formula & space group & case & functional & average N–Al bond length over 4 bonds to the defect N [Å] & net integrated spin magnetization [μ_B] \\
\hline
alpha-Al2O3 & R-3c & N on O's site next to a vacancy of O, charge -1, C1 symmetry & r²SCAN & 1.856 & 0 \\